DFT results

Compound; Method; Refractive index n at 589 nm with electron-hole interaction; lab value
zinc-blende AlN; HSE06+BSE; 2.264; AlN (P63mc): refractive index 2.2